Task: estimate the PET-OMAD-S (machine-learned potential) result for HfAlCN (space group P3m1, trigonal).
Answer: formation enthalpy -0.44 eV per atom

Task: estimate the rev-vdW-DF2 result for L12 TiPd3.
Answer: lowest Γ-point phonon frequency excluding acoustic modes (imaginary reported as negative) 136.9 cm⁻¹